| formula | symmetry | system | theory | average in-plane hole effective mass (HSE06) [m0] |
|---|---|---|---|---|
| GeSeS | No. 14 | carriers: holes | hybrid DFT (HSE06) | 2.52 |